First-principles data

formula; case; theory; remark; lower bound on the orders of magnitude by which uptake is faster on Cu(111) than on SiO2 at 150 °C; lower bound on the orders of magnitude by which uptake is faster on Cu(111) than on SiO2 at 250 °C; lower bound on the orders of magnitude by which uptake is faster on Cu(111) than on SiO2 at 350 °C; orders of magnitude by which uptake on Cu(111) is faster than on SiO2 at 150 °C, upper limit; orders of magnitude by which uptake on Cu(111) is faster than on SiO2 at 250 °C, upper limit; orders of magnitude by which uptake on Cu(111) is faster than on SiO2 at 350 °C, upper limit
clean Cu(111) compared with amorphous SiO2 with an OH density of 4.1 nm⁻²; initial uptake of tetraisopropoxohafnium with no inhibitor, p_precursor = 10 Pa; transition-state theory on rev-vdW-DF2//r2SCAN+rVV10 (no better than guessing on published processes); "this method missed its lab check on sticking probabilities; first steps on ideal surfaces, not a film's selectivity; one patch of a glass that a learned potential made; the limits are for a further step that takes 1 s or no time; the slab has a lower form; this approach missed its lab check on selectivity; uptake on Cu(111) may be too high"; -2.8; -3.8; -4.3; 0.0; -0.7; -1.6